First-principles data

Calculations on hexagonal Ni₃Zr₂Si in P6₃/mmc with DFT (r2SCAN) yield an elongation of the equilibrium morphology of 1.04, a flatness of the minimum-surface-energy crystal shape of 1, a Wulff area fraction of the main facet family of 21 %, a weighted surface energy γ̄ (Wulff shape) of 2.12 J/m², a formation energy of a 5 nm nanoparticle of -0.411 eV/atom and a Wulff shape sphericity Ψ of 0.98. Calculations on tetragonal Ga₅Ir₃ in P-4n2 with DFT (r2SCAN) yield a total magnetic moment per atom of 0.00 μB per atom. With DFT (r2SCAN), we obtain for MoIr2 in Pnma a square root of the Fermi-surface average of v_F² of 4.53 10⁵ m/s, a plasma frequency for light polarized along a of 4.44 eV, a plasma frequency for light polarized along b of 3.31 eV and a plasma frequency ω_p along c of 3.57 eV. With DFT (r2SCAN), we obtain for a (012)-oriented orthorhombic In₈Ag₃Ca₃ surface in Immm an electron work function of 3.79 eV. With DFT (r2SCAN), we obtain for Sc4Mg3Cu in Im-3m a bulk modulus K of 59 GPa. Calculations on tetragonal Ag₂RaGeS₄ in I-42m with DFT (r2SCAN) yield a mean atomic volume of 24.5 Å^3/atom. Calculations on a (017)-oriented orthorhombic CuSi surface in Immm with DFT-PBEsol yield a surface energy per unit area of 1.10 J/m². Calculations on half-Heusler SnPdZr with r2SCAN+rVV10 (remark: another defect is cheaper) yield a minimum anti-site pair energy of 4.77 eV.